Computed values

cesium manganese bromide (P6_3/mmc), +1% equibiaxial strain in (0001)
functional: PBEsol+U
remark: not the ground state
mean electron mass: 1.36 m_e

Cd4SSeTe2 (I-42m)
functional: LDA
volume: 29.2 Å³/atom

In3BN2P2 (P3m1), external pressure of 6 GPa
functional: PET-OMAD-S (machine-learned potential)
volume: 15.9 Å³/atom

C4H6Cl10Ge4 (P-1)
functional: LDA
theoretical band gap: 3.93 eV

In3Al2As2Sb3 (R3m), -3% equibiaxial strain in (0001)
functional: GGA-PBEsol
energy relative to the unstrained cell: 17.87 meV/atom
mean in-plane stress, positive in tension: -3.306 GPa

TaCo2In (P4/mmm)
functional: HSE
density of states within about 0.2 eV of the Fermi level: 0.234 states/eV per atom
spin polarisation near the Fermi level: 44.59 %
largest spin moment on one atom: 1.429 μB

monoclinic NaHO (P21/m)
functional: LDA
energy of formation: -1.56 eV/atom
observed: NaHO (α, Cmcm): formation enthalpy = -426.6 kJ/mol, or -1.474 eV/atom (298 K)

orthorhombic zinc germanium nitride, [100] axis strained by +2.25%, remaining dimensions unchanged
functional: SevenNet-l3i5+D3(BJ) (machine-learned potential)
energy relative to the unstrained cell: 5.329 meV/atom
uniaxial stress, positive in tension: 6.525 GPa

Hf2Ti2Al3 (P6/mmm), -1.5% strain applied along the [1-100] axis
functional: r²SCAN
theoretical band gap: 0.00 eV

Hf2CSb (P6_3/mmc)
functional: TPSS
density of states within about 0.2 eV of the Fermi level: 0.456 states/eV per atom

Co2Ni2Cu3 (Imm2), [001] axis strained by -1.5%, remaining dimensions unchanged
functional: EAM (force field)
energy relative to the unstrained cell: 2.331 meV/atom
uniaxial stress, positive in tension: -4.541 GPa

Zr2CrIr2CuGa2 (P-4m2)
functional: r²SCAN
density of states within about 0.2 eV of the Fermi level: 0.378 states/eV per atom
spin polarisation near the Fermi level: 86.62 %
largest spin moment on one atom: 3.311 μB